formula & symmetry & system & method & remark & result \\
\hline
YAgO & P4/nmm & at the lattice parameters of LaAgO & HSE06 & - & lowest zone-centre optic mode frequency (negative when imaginary) 17.80 cm-1 \\
Ir$_5$Pt & P4/mmm & - & SevenNet-l3i5 (machine-learned potential) & - & atomic volume 14.8 Å³/atom \\
SrZn$_2$P$_2$ & P$\bar{3}$m1 & at 6 GPa & PBEsol+D3(BJ) & - & hole effective mass (harmonic mean over directions) 0.215 m_0 \\
ZrNbCu$_2$Si$_4$ & P4mm & - & r²SCAN+SOC & - & heat of formation -0.50 eV atom⁻¹ \\
Cu$_2$ZnGeTeS$_3$ & Cm & - & r2SCAN & - & hole effective mass (harmonic mean over directions) 0.296 m_0; maximum phonon frequency at Γ (simulation cell) 350.4 cm-1; ΔH$_{mix}$ relative to Cu$_2$ZnGeTe$_4$ (I$\bar{4}$2m) and Cu$_2$ZnGeS$_4$ (I$\bar{4}$2m) 37.74 meV/atom \\
SrHfV$_2$O$_8$ & C2/m & - & PBEsol & - & hole effective mass (harmonic mean over directions) 2.179 m_0; G$_{VRH}$ 31.14 GPa; modulus of elasticity (Hill average) 78.90 GPa; ν (Hill average) 0.267; longitudinal acoustic velocity (polycrystalline average) 4.664 km/s \\
SrIrZn$_2$ & R3m & -4.5% isotropic strain within the (0001) plane & HSE06 & without LO-TO splitting & maximum zone-center phonon frequency (no LO-TO splitting) 273 cm-1 \\
L12 Pt$_3$In & Pm$\bar{3}$m & - & WC & - & average DOS within approximately ±0.2 eV of the Fermi level 0.771 states/eV per atom; average v$_F$ 3.887 10⁵ m/s \\
In2Al3P5 & I-4m2 & - & GFN1-xTB (tight binding) & - & c$_{44}$ 38.18 GPa; ν (Hill average) 0.314; empirical-model Hv 4.512 GPa; longitudinal acoustic velocity (polycrystalline average) 5.774 km/s; v$_t$ (polycrystal) 3.007 km/s; Debye temperature from elastic wave velocities 350.3 K \\
Al$_4$AsN$_3$ & P3m1 & - & PBEsol & - & average DOS within approximately ±0.2 eV of the Fermi level 0.167 states/eV per atom \\
TiNbZr4Zn6 & I4/mmm & - & r2SCAN & - & average DOS within approximately ±0.4 eV of the Fermi level 0.593 states/eV per atom; maximum phonon frequency at Γ (simulation cell) 249.6 cm-1 \\
In$_2$BiSbSe$_4$ & P2/m & - & vdW-DF2 & - & atomic volume 32.5 Å³/atom \\